Calculated properties

According to PBEsol, a neutral Se vacancy (site 2 of 2) in Y2Se3 (C2/m) (30-atom cell, Se-rich) has a formation enthalpy of 4.03 eV. At the r2SCAN level, Al$_{6}$P$_{5}$Sb (1 0 0) (C2) (film thickness 5.9 Å) shows a CBM depth below vacuum of 5.01 eV. At the M06-SX level, a La-on-Sc substitution (La$_\text{Sc}$) in Sc$_{4}$C$_{3}$ (scandium carbide) (I$\bar{4}$3d) (on 1 of 16 sublattice sites) shows a calculated width of the largest electronic gap close to E$_{F}$ of 1.282 eV and a calculated highest occupied to lowest unoccupied eigenvalue gap of 1.282 eV. According to N12, a (10-11) film of YSi2 (about 8 Å thick, with Ge for the outermost Si) (remark: doubtful) has a near-Fermi-level density of states (DOS, window half-width ≈ 0.2 eV) of 0.413 states/eV per atom. According to r2SCAN, Pd9Sn2Pb (P-3m1) has a near-Fermi-level density of states (DOS, window half-width ≈ 0.4 eV) of 0.455 states/eV per atom and a formation energy referenced to the Pm$\bar{3}$m phases of Pd$_{3}$Sn and Pd$_{3}$Pb of 2.393 meV atom⁻¹. According to PET-OMAD-S (machine-learned potential), VIr2Zn (P4/mmm) has a bulk elastic modulus of 238 GPa. According to BEEF-vdW, a two-dimensional (2D) nanosheet of CrGe$_{2}$F$_{6}$ (P$\bar{1}$) (1 monolayer) has a formation energy of -2.27 eV atom⁻¹. According to rVV10, a 2D sheet of Sb2SSeTe (Cm, monoclinic) (1L) has an energy of cleavage of 0.41 J/m2. According to PBEsol, Fe$_{16}$IrAu intermetallic (C2/m) has a formation energy of 0.06 eV atom⁻¹. At the HSE06 level, ordered CdSe$_{0.75}$Te$_{0.25}$ (Pc) shows a calculated width of the largest electronic gap close to E$_{F}$ of 1.409 eV and a calculated highest occupied to lowest unoccupied eigenvalue gap of 1.409 eV. At the HISS level, W$_{2}$Nb$_{2}$S$_{3}$Se$_{5}$ (Pm) shows a near-Fermi-level density of states (DOS, window half-width ≈ 0.4 eV) of 0.281 states/eV per atom. According to HSE06+D3(BJ), GaInSSe (Pmn2$_{1}$) has a calculated smallest direct gap of 2.137 eV.